First-principles data

When an O atom (bonded to C, and to Si of the surface) of intact adsorbed CO on bare (0001) face of beta-Si₃N₄ (surface concentration Γ = 0.67 nm⁻²) is calculated with r2SCAN on r2SCAN+rVV10 geometries (remark: the surface is metastable, as it has a lower form), the Q_Bader of O (ground state) is -1.27 e. We ran ωB97M-V//ωB97X-D3(BJ) on the gas-phase dissociation Zr(iPr)(OMe)3⁻ → Zr(iPr)(OMe)2⁻ + OCH3 (remark: not checked against measurements; the ion is at best metastable) and found that its dissociation energy at 0 K is 4.33 eV.